Computed values

Q: What does DFT (PBEsol) give for TiSiC2 in P-4m2 (remark: without LO-TO splitting)?
A: The highest optical phonon frequency at Γ is 760 cm^-1.